{"formula": "Mo2C", "sg": "No. 60", "case": "oxygen at an interstitial site, under 1 bar of O2, if no compound forms", "xc": "PBEsol on rescaled r2SCAN geometries", "remark": "not checked against measurements; the lowest interstitial has a host atom off its site, which may take a high barrier to reach; in the undisturbed crystal it would dissolve less, bind to vacancies more strongly and perhaps move faster", "log₁₀ solubility of O (O/host atomic ratio) at 400 °C": -2.5, "log₁₀ solubility of O (O/host atomic ratio) at 800 °C": -3.3}